DFT results

Calculations on Cr4Fe in C2/m with DFT (r2SCAN) yield a shear modulus G of 118 GPa, a Young's modulus E of 271 GPa, a Poisson's ratio ν of 0.15, a crystallographic density Dx of 7.04 g/cm3, a K of 129 GPa and an A^U of 0.01.